Computed values

crystal, symmetry, case, method, remark, isotropic ⁷⁵As hyperfine coupling a [MHz], axial ⁷⁵As hyperfine coupling b (A∥ = a + 2b) [MHz]
zinc-blende GaAs, F-43m, "vacancy of As, charge 0, spin 1/2, about Cs symmetry, nucleus: As with 4 Ga at 2.44 to 2.51 Å, 5.99 Å from the atom with the most spin, mean of 2 alike", PBEsol on HSE06 geometries, this charge is never the stable one; the isotropic part lacks core polarization; in a test radical the isotropic part was over 25% off the all-electron value, 119, 6.23